Calculated properties

1. Ga substituting for one Si atom at a depth of 3.4 Å in Si/Ti-terminated TiSi(210), lattice constants b < c < a: BEEF-vdW on rescaled rev-vdW-DF2 geometries (remark: the same calculation in rev-vdW-DF2 missed its lab check on pure metals) E_form(Ga_Si) with respect to GaH3(g) − 3/2 H2(g) and solid Si -0.57 eV, energy of segregation from the corresponding site 5.0 Å deep to this site (negative if favorable) 0.08 eV
2. TiN(100) surface with one N atom 2.1 Å below it replaced by Ir, Ir displaced from the lattice site after relaxation: rev-vdW-DF2 (remark: this method missed its lab check on pure metals) defect formation energy of substitutional Ir at N site, referenced to elemental solid Ir and gaseous NH3 minus 3/2 H2 6.62 eV, energy of segregation from the corresponding site 4.3 Å deep to this site (negative if favorable) -0.60 eV
3. stepped Mo(321) with one Mo atom at a depth of 4.0 Å replaced by H, H displaced to one side of the vacant site, energy includes forming the vacancy: r2SCAN+rVV10 on rescaled rev-vdW-DF2 geometries (remark: the same calculation in rev-vdW-DF2 missed its lab check on pure metals) substitution energy E_sub, H on Mo site, μ_H = ½ μ(H2, gas), μ_Mo = μ(bulk Mo) 2.70 eV
4. Si-terminated C49-TiSi2(021) with one Ti atom 4.5 Å below the surface replaced by Ir, a<c<b cell choice: r2SCAN+rVV10 on rescaled rev-vdW-DF2 geometries (remark: the same calculation in rev-vdW-DF2 missed its lab check on pure metals; the real surface would probably be partly covered by its own adatoms) formation energy of substitutional Ir on the Ti site (referenced to the elemental solids) 2.33 eV
5. Ir in place of one Rh atom in the top plane of the Rh(111) surface: RPBE on rescaled rev-vdW-DF2 geometries (remark: the same calculation in rev-vdW-DF2 missed its lab check on pure metals) formation energy of substitutional Ir on the Rh site (referenced to the elemental solids) 0.05 eV, energy of segregation from the corresponding site 4.3 Å deep to this site (negative if favorable) 0.12 eV
6. Nb in place of one Si atom 1.9 Å below the Si-terminated TaSi2(10-12) surface: rev-vdW-DF2 (remark: this method missed its lab check on pure metals) formation energy of substitutional Nb on the Si site (referenced to the elemental solids) 1.72 eV, energy of segregation from the corresponding site 4.2 Å deep to this site (negative if favorable) -0.13 eV
7. Al-terminated NiAl(100) surface with one Al atom at 2.9 Å depth replaced by Nb: BEEF-vdW on rescaled rev-vdW-DF2 geometries (remark: the same calculation in rev-vdW-DF2 missed its lab check on pure metals; the clean slab may be magnetic) formation energy of substitutional Nb on the Al site (referenced to the elemental solids) 1.47 eV
8. substitutional H at a top-layer Si site of the Si/Ti-terminated Ti5Si3(0001) surface, H displaced to one side of the vacant site, energy includes forming the vacancy: RPBE on rescaled rev-vdW-DF2 geometries (remark: the same calculation in rev-vdW-DF2 missed its lab check on pure metals; not fully relaxed; metastable, as the impurity lies lower away from the site) substitution energy E_sub, H on Si site, μ_H = ½ μ(H2, gas), μ_Si = μ(bulk Si) 1.50 eV, energy of segregation from the corresponding site 5.1 Å deep to this site (negative if favorable) -1.50 eV